Crystal & Space group & System & measured & Method & Remark & Result \\
\hline
La$_{2}$Cl$_{3}$Br$_{3}$ & Pm, No. 6 & - & - & PET-MAD-S 1.6 (machine-learned potential) & - & mean atomic volume 29 Å3/atom \\
Co$_{2}$SiGe & P4/mmm, No. 123 & +1% [110] uniaxial strain & - & DFT-PBEsol & - & net spin moment 0.3 Bohr magnetons per atom \\
LaPt$_{2}$GeSi & Pmm2, No. 25 & +1.5% (100) biaxial strain & - & DFT-PBE & - & calculated energy gap 0.0 eV \\
AgMg$_{2}$GaSe$_{4}$ & Pmn2$_{1}$, No. 31 & +2.4% (010) biaxial strain & - & DFT-r2SCAN & - & distance from magnesium to the furthest atom in its first coordination sphere 2.610 Å; perpendicular strain ε$_{⊥}$ along the (010) normal -2.505 % \\
Ga$_{3}$AlP$_{4}$ & P3m1, No. 156 & - & - & DFT-r2SCAN & - & ρ$_{calc}$ 3.680 g/cm³; avg. NN distance r$_{NN}$ 2.360 Å; a-axis length 3.846 Å; cell parameter along the c axis 12.68 Å; average distance from the P site to its 4 nearest neighbors 2.363 Å \\
Mo6CaS8 & R-3 & +0.8% uniaxial strain along [0001] & - & rev-vdW-DF2 & doubtful & mean density of states in a window of roughly ±0.4 eV centred on E$_{F}$ 0.452 states/eV per atom \\
TiNbCo$_{6}$ & P-6m2, No. 187 & - & - & optB86b-vdW & doubtful & ΔH$_{f}$ -0.2 eV atom⁻¹ \\
rhombohedral bismuth(III) telluride & - & - & formation enthalpy = -77.4 kJ/mol (298 K) & DFT (LDA) & doubtful: it includes the strain energy of another functional's geometry & ΔH$_{f}$ 0.0 eV atom⁻¹ \\
ZrTiS2Se2 & P3m1 & - & - & PBE+D3(BJ) & - & a-axis length 3.563 Å; cell parameter along the c axis 11.51 Å; ρ$_{calc}$ 4.740 g/cm³; avg. NN distance r$_{NN}$ 2.527 Å; min. Zr–1NN distance 2.526 Å; distance from zirconium to the furthest atom in its first coordination sphere 2.666 Å \\
CsAgVF$_{6}$ & Imma, No. 74 & - & - & PBE+U & - & mean atomic volume 18 Å3/atom \\
HgZnS$_{2}$ & R3m, No. 160 & under 4 GPa & - & DFT-PBE & - & ΔV/V$_{0}$ -5.901 % \\
moissanite-6H (carborundum) & - & +3% uniaxial deformation along [0001], cell otherwise fixed & unstrained SiC (6H, P63mc): band gap = 3.0 eV (300 K) & DFT-HSE06 & - & calculated energy gap 2.8 eV \\
Mn$_{5}$Ge$_{3}$ & P6$_{3}$/mcm, No. 193 & at the lattice parameters of Mn$_{5}$Si$_{3}$ & unstrained Mn5Ge3 (hexagonal Mn5Si3 (D8_8) type, P63/mcm): saturation moment per atom = 1.56 μB (earlier measurement) & WC & - & net spin moment 1.5 Bohr magnetons per atom \\
zinc-blende indium(III) phosphide & F-43m, No. 216 & +1% (001) biaxial strain & - & PBEsol+D3(BJ) & - & E$_{strain}$ 1.368 meV per atom; mean in-plane stress (negative in compression) 0.864 GPa \\
Ta$_{4}$WMo$_{3}$N$_{8}$ & C2/m, No. 12 & +2.25% (010) biaxial strain & - & DFT-r2SCAN & - & distance from molybdenum to the furthest atom in its first coordination sphere 2.251 Å; perpendicular strain ε$_{⊥}$ along the (010) normal -1.832 % \\
BiSbTe$_{3}$ & - & 2D form & - & DFT-PBEsol & - & a-axis length 4.287 Å; length of lattice vector b 7.449 Å; avg. NN distance r$_{NN}$ 3.024 Å; geometric thickness (center to center of the outermost atoms) 7.468 Å; min. Bi–1NN distance 3.042 Å; distance from bismuth to the furthest atom in its first coordination sphere 3.207 Å \\